Computed values

Crystal  Space group  Case  Method  Remark  Spin density integrated over the atom's Voronoi cell [electrons]  PAW-sphere p spin population of the atom [electrons]  d-projected spin magnetization within the atom's PAW sphere [electrons]
monoclinic HfO2  P21/c  La on Hf's site next to Si on Hf's site, charge 0, spin 1/2, about C1 symmetry, nucleus: Hf with 7 O at 2.04 to 2.23 Å, 2.17 Å from the atom with the most spin  HSE06 hybrid DFT  a lower, rearranged state exists  -0.005  -0.001  -0.005